Computed values

Task: estimate the r2SCAN result for a neutral Se vacancy (next to 2 Bi, 3 In and 1 La) in LaIn2BiSe4 in P2/m (32-atom cell, from the pure elements).
Answer: defect formation energy 2.16 eV

Q: What does r2SCAN+rVV10 give for Mg substituting for Fe in Fr3FeF6 in Fm-3m (1 in 4)?
A: The net spin moment of the cell is 14 μB and the largest spin moment on one atom is 3.927 μB.